Calculations on Cs substituting for Rb in RbCu2VS4 [Ama2] (1 in 4) with DFT-r2SCAN yield a substitution energy of -0.15 eV.

With DFT-r2SCAN, we obtain for a neutral La monovacancy (V_La) in Pd5PtLa2 [Pbam] (32-atom cell, from the pure elements) a formation energy E_f of 5.21 eV.

With SevenNet-l3i5 (machine-learned potential), we obtain for ordered GaP0.2As0.8 [I-4m2] a minimum optical phonon frequency ω_min at the Γ point (imaginary modes negative) of 58.03 cm-1.

Calculations on the (100) face of AlPt2ScCa [I-4m2] (10.4 Å film) with DFT-r2SCAN yield a mean density of states in a window of roughly ±0.2 eV centred on EF of 0.530 states/eV per atom.

With r2SCAN+SOC, we obtain for the (100) surface of In5PAs4 [I4/mmm] (7.9 Å film) a theoretical band-gap energy of 0.00 eV.

With DFT-PBEsol, we obtain for the neutral O interstitial (O_i) in VTi3HfN5 [Cm] (30-atom cell, from the pure elements) a formation energy E_f of 1.41 eV.

With DFT-r2SCAN, we obtain for a neutral Ag vacancy in Au5Ag4Zn4 [P-1] (26-atom cell) (remark: doubtful) a mean density of states in a window of roughly ±0.4 eV centred on EF of 0.299 states/eV per atom.

Calculations on Ag substituting for Nb in fergusonite LaNbO4 [C2/c] (1 in 4) with DFT-r2SCAN yield a substitution energy of 13.52 eV.

Calculations on Mo8CP3 [P422] with optB88-vdW (remark: doubtful: it includes the strain energy of another functional's geometry) yield an E_f of -0.10 eV atom⁻¹.

Calculations on the (010) face of Cr2Ag2SiS6 [C2/m] (10.2 Å film) with DFT-HSE06 (remark: not the ground state) yield a magnetic moment per atom of 0.55 μB per atom.

Calculations on neutral interstitial Sc (Sc_i) in Sc5Sb4Bi [Immm] (30-atom cell, from the pure elements) with MACE-MPA-0 (machine-learned potential) yield a formation energy E_f of 2.34 eV.

Calculations on the (001) face of Ni3CoFe [Cmcm] (5.2 Å film) with DFT-r2SCAN yield a magnetic moment per atom of 1.45 μB per atom.

Calculations on the (100) face of Sc4SiPS2 [I-4m2] (13.1 Å film) with DFT (LDA) yield a mean density of states in a window of roughly ±0.2 eV centred on EF of 0.256 states/eV per atom.

With DFT-PBEsol, we obtain for the (100) face of Zn3Pt [I4/mmm] (5.7 Å film) a work function Φ of 4.48 eV.

With HSE03+SOC, we obtain for the (11-20) face of MoNbTi [P3m1] (8.9 Å film) (remark: doubtful: it includes the strain energy of another functional's geometry) a surface energy of 2.38 J/m2.

Calculations on the (110) face of Ir5Mo4Mg [P4/mmm] (7.8 Å film) with HISS (remark: doubtful) yield a mean density of states in a window of roughly ±0.2 eV centred on EF of 0.610 states/eV per atom.

With PBEsol+DMFT, we obtain for Y2MnCuC [P4/mmm] (remark: not the ground state) a largest lasting magnetic moment of any d shell in the paramagnetic regime of 2.409 Bohr magnetons and a largest instantaneous d-shell magnetic moment of 2.876 Bohr magnetons.

Calculations on a neutral Zn-on-Mg antisite in Mg2CoZn3 [R-3m] (24-atom cell) with DFT-r2SCAN yield an average displacement of first-nearest-neighbor atoms away from the defect site of -0.017 Å and a largest displacement of a host atom of 0.060 Å.

Calculations on Cu3AsS2Se2 [Fmm2] with DFT (LDA) yield a mean density of states in a window of roughly ±0.4 eV centred on EF of 0.332 states/eV per atom.

With r2SCAN+D4, we obtain for the (100) face of Hg2AgBSe4 [I-4] (11.5 Å film) an electron affinity χ of 4.90 eV.

With r2SCAN+D3(BJ), we obtain for HfS [I41md] an E_f of -1.79 eV atom⁻¹.

With vdW-DF3-opt1, we obtain for the (110) surface of ScIrBi [F-43m] (9.0 Å film) a mean density of states in a window of roughly ±0.2 eV centred on EF of 0.820 states/eV per atom.

With DFT-HSE06, we obtain for the (11-20) face of OsCrKO6 [P312] (7.6 Å film) (remark: not the ground state) a theoretical band-gap energy of 0.88 eV.

Calculations on Al substituting for Ga (site 1 of 3) in La2Pd3InGa4 [C222] (1 in 12) with DFT-HSE06 yield a mean density of states in a window of roughly ±0.4 eV centred on EF of 0.468 states/eV per atom.